Calculated properties

r2SCAN+rVV10 gives a surface Ru atom (bonded to 9 Ru, and to 2 O of the adsorbate; 1.1 Å below the adsorbate-free surface's top heavy atom) beside reacted O2 (split into 2 × O (on Ru)) on Ru(0001), with a quarter layer of O in hcp hollows (2×2) (coverage 0.99 per nm²) (remark: other products may be lower) a shortest bond length Ru-Ru of 2.64 Å, a longest bond length Ru-Ru of 2.74 Å and a bond length Ru-O (to the adsorbate) of 2.01 Å.